First-principles data

At the RPBE on rescaled rev-vdW-DF2 geometries level, Pd in place of one Si atom 4.4 Å below the Si-terminated tetragonal MoSi2(112) surface (remark: the same calculation in rev-vdW-DF2 missed its lab check on pure metals) shows a substitution energy of Pd for Si relative to bulk Pd and bulk Si of 2.21 eV.